1. aqueous reduction reaction [WOF5]⁻ + H⁺ + e⁻ ⟶ [WF5(OH)]⁻: r2SCAN-D4/SMD//B3LYP-D4 with 12 explicit outer waters (remark: the method's mean absolute error on like measurements is 0.30 V; a species often fell apart among outer waters) standard-state reduction potential referenced to SHE -0.82 V
2. aqueous [Al(C3H2O4)3]³⁻, octahedral, singlet, ligand bound by 6 carboxyl O; ligand, in any protonation state: malonate: B3LYP-D4/C-PCM with no outer waters vibrational ZPE 436.2 kJ/mol, aluminum coordination number (CN) 6
3. Ta in No. 229, Hf randomly substituted for Ta, c = 3.0/100 per lattice site, no phonons, direction-averaged: r2SCAN + Kubo-Greenwood on PBEsol geometries residual electrical resistivity 3.0 uOhm cm, residual electrical resistivity normalized by defect concentration 1.0 μΩ cm per % of sites
4. the reaction CH3C(C)O* → CH3CC* + O* on Si-terminated MnP-type RhSi(011) (axes b < a < c) precovered with 15.2 Si per nm², 1.58 nm² cell: rev-vdW-DF2 (remark: this method missed its lab check on clean surfaces' barriers; the surface itself rearranges; the barrier may be too high, as the path starts above the reactants' lowest state) E_TS − E_IS, with the adsorbed reactant as initial state 1.23 eV
5. TaSi2 in P6222, Cr on Ta's site: r²SCAN partial charge on chromium from Bader analysis 0.62 e, atomic magnetic moment of chromium 1.53 μ_B, relaxation volume -5.8 Å^3, shortest chromium-silicon distance 2.54 angstrom, shortest chromium-tantalum distance 3.24 angstrom
6. reaction ScBr* → Sc* + Br* on Sc/Si-terminated ScSi(010) (axes c < a < b): r2SCAN+rVV10//rev-vdW-DF2 (remark: the same calculation in rev-vdW-DF2 missed its lab check) E_TS − E_IS, with the adsorbed reactant as initial state 0.69 eV
7. Hf-O cleavage reaction in the wet etch of Hf silicate by aqueous HF2⁻ (model cluster HfF3-OSi(OH)3), 3 additional explicit waters, etchant concentration 1 mol/L, via initial coordination of the entering group to the metal: ωB97M-V/C-PCM//B3LYP-D4 (remark: this method missed its lab check; includes the metal's uptake of water; the metal may hold too few waters; forms with a further bridge, which can be much lower, were left out) free energy of the Hf–F bond-forming/H-transfer transition state TS2 at 25 °C relative to the reactants at infinite separation -124.3 kJ/mol, free energy of intermediate 2, with the bond unbroken and a new non-aqua ligand on the metal centre, relative to the isolated reactants at 25 °C -168.4 kJ/mol, free energy of intermediate 3 with respect to the isolated reactants at 25 °C (bond not yet cleaved, metal bearing a new group other than water) -179.8 kJ/mol
8. otherwise H-saturated Ge(001)(2×1), reaction SiH2Cl2(g) → SiH2Cl* + Cl* (dissociative adsorption; SiH2Cl goes to the Ge atom and Cl to the Sn atom) at neighbouring atoms of two dimers in one row (bare Ge and bare Sn), lateral cell area of 2.56 nm²: r2SCAN+rVV10 d(Si-Ge) of the new bond, product 2.39 angstrom, d(Cl-Sn) of the new bond, product 2.38 angstrom
9. m-phase ZrO2(010) film between TiN(001) contacts, Ti atom (bonded to 5 N at 2.02 to 2.19 Å and 1 Cl at 2.54 Å; bonded to the added Cl; in the electrode's outer plane) at Cl on O's site (2.3 Å into the monoclinic ZrO2(010) from the electrode's outer plane) in a stack: LAK ΔSCF on r2SCAN geometries (remark: atoms' shifts narrowly missed their lab check; one small model of the interface; the stack has a lower, rebuilt form; includes a wider rearrangement of the stack; the stack's own moments are left out) defect-induced shift in the Ti 2p binding energy of the same atom -0.20 eV
10. NbAl3 in No. 139, lanthanum atom occupying an aluminum lattice site, most stable of the symmetry-inequivalent sites, chemical-potential limits from the pure elements or the onset of spontaneous vacancies, other compounds neglected: optB86b-vdW on r2SCAN geometries (remark: not checked against measurements) defect formation energy of dissolved La, Nb-rich chemical potentials, bulk La reference 2.40 eV, defect formation energy of dissolved La, Al-rich chemical potentials, bulk La reference 2.96 eV
11. (2×1)-reconstructed Ge(100) surface with each dimer atom capped by one H, N atom (in C4H12NSi; bonded to 2 C and Si) of the adsorbed product of the step Ge-H* + SiH2(NEt2)2 → Ge-SiH2(NEt2)* + HNEt2, at a coverage of 0.78/nm²: r2SCAN+rVV10 (remark: the product may have lower forms) N-C bond distance 1.46 angstrom, N-Si bond distance 1.71 angstrom, z coordinate relative to the highest non-hydrogen atom of the slab without adsorbate 3.2 angstrom
12. pristine GaN (10-10) facet, C atom (in C3H7O; bonded to 3 H and C; C-C 1.52 Å) of reacted iPrOH (split into C3H7O (on Ga) and H (on N)), at a coverage of 1.01/nm²: HSE06 ΔSCF on r2SCAN+rVV10 geometries (remark: its lab check passed, but had no case like this; other products may be lower) C 1s binding energy (referenced to the vacuum level of the adsorbate-free surface, calibrated to one measured line) 289.27 eV
13. diamond cubic Si in Fd-3m, Tc on Si's site, net spin 2 μB at charge +1 and 1 μB at charge 0: HISS (remark: such barriers missed their lab check, and real ones can be far lower) electron capture barrier E_b (classical, CCD, initial charge state q = +1) 2.46 eV, classical barrier for hole capture at charge state 0 (configuration-coordinate diagram) 0.11 eV, Marcus barrier for valence-band hole capture by the 0 charge state 0.09 eV
14. gaseous W(CO)4(thf), name: tetracarbonyl(tetrahydrofuran)tungsten: ωB97M-V//ωB97X-D3(BJ) RMS radius of the excess-electron orbital in the relaxed anion 2.2 angstrom
15. amorphous Nb2O5, reaction Nb-O + H2S → Nb-SH + H-O of one molecule with one Nb-O bond, at one 3.39 Å bond picked for a low transition state, with the attacked Nb bonded to 5 O, and the leaving O to 2 Nb at angles of 113° and 134° to the bond: PBE0-D3(BJ) on r2SCAN+rVV10 geometries (remark: a learned potential made the glass) computed Γ-point band gap of the cell before the molecule is introduced 5.04 eV, computed Γ-point electronic gap of the cell in the initial state (molecule in place, not yet reacted) 4.51 eV
16. CH4 adsorbed at the bare (100) facet of ZrN, coverage 0.73 × 10¹⁴ cm⁻², molecular state: r2SCAN+rVV10 (remark: the program warned about an electronic state) d_min(C_ads-Zr_surf) 3.03 angstrom, largest Δd(C-H) on adsorption 0.009 angstrom